DFT results

- Ti7IrSi8 [Pm]: PBEsol mean distance from the Ir site to its 6 nearest neighbours 2.518 Å